tetragonal MnAs2O4 in P42/mbc
functional: r²SCAN+U
nearest neighbours (As–O): 1.73 Å
nearest neighbours (Mn–O): 2.11 Å

monoclinic Sn2WO5 in P21/c, free holes
functional: r²SCAN + SOC
Seebeck coefficient at 900 K (doping 1e+18 per cm³): 775 μV/K
Seebeck coefficient at 900 K (doping 1e+19 per cm³): 577 μV/K
Seebeck coefficient at 900 K (doping 1e+20 per cm³): 378 μV/K
Seebeck coefficient at 900 K (doping 1e+21 per cm³): 179 μV/K